Task: estimate the DD-r2SCAN result for indium on the hafnium site next to tantalum on the hafnium site in monoclinic hafnium dioxide (ground-state configuration in each charge state) (remark: not checked against measurements).
Answer: defect relaxation volume for q = 0 -1.1 Å^3, slope of the defect formation energy versus biaxial strain in the (001) plane (tensile positive) for charge state 0 38 meV/% and strain derivative of the defect formation energy under uniaxial tension along [100], charge state 0 9 meV/%